[r2SCAN] B2 ScPd: shear modulus = 40 GPa, Young's modulus = 107 GPa
[r2SCAN] α-B2O3 in P3121, (10-10) surface: surface energy = 0.63 J/m²; vs experimental value: B2O3 (phase not stated): mean surface energy = 0.096 J/m² (solid)
[r2SCAN] Rb2TeS4 in C2/m, No. 12: lattice thermal conductivity in its best direction at 300 K by the Boltzmann equation in r2SCAN = 1.56 W/(m K)
[r2SCAN+rVV10] ordered BeGe0.5Si0.5P2 in I-4, No. 82: volume = 17.0 Å³ per atom
[r2SCAN] beta-strontium aluminate in P63, No. 173: shear modulus = 46 GPa, Young's modulus = 118 GPa
[phonons at Γ and the response to a field (r2SCAN+D4)] AuSbS in Pca21, No. 29: static permittivity, as AMSET was given it = 17.1, polar phonon's effective energy = 21 meV
[r2SCAN] Dy5As4S in I4/m, No. 87 (remark: 4f moments left out): magnetic moment = 0.00 μB per atom
[r2SCAN+rVV10] Sc2CoIn in P4/mmm, No. 123: shear modulus = 54 GPa, Young's modulus = 135 GPa
[r2SCAN+rVV10] Mg2SnSiP4 in I-4: calculated band gap = 1.91 eV
[r2SCAN] MoAlSi in I4mm, No. 107: spin polarisation of the current, negative for the minority spin = 0.00 %, lowest plasma frequency of any direction = 2.99 eV, highest plasma frequency of any direction = 3.66 eV, resistivity times mean free path = 13.3 10⁻¹⁶ Ω m², resistivity times mean free path, along the best axis = 11.9 10⁻¹⁶ Ω m², resistivity times mean free path, along the worst axis = 17.6 10⁻¹⁶ Ω m²
[r2SCAN] Y5SiS4 in I4/m, No. 87: formation energy = -2.05 eV per atom
[r2SCAN] La2Rh2Sn in P4/mbm, No. 127: volume = 23.3 Å³ per atom